Computed values

When a CsRbPtC2(11-20) slab [P3m1] (5.5 Å slab) is calculated with DFT-HSE06, the calculated Eg (direct) is 1.718 eV.
When CuFeCoSnGe [Pmma] is calculated with vdW-DF2 (remark: doubtful: the cell and its end members may not have kept one structure), the energy of mixing ΔE_mix (reference states: CuFeCoGe2 and CuFeCoSn2, both in space group Pmma) is 7.215 meV per atom.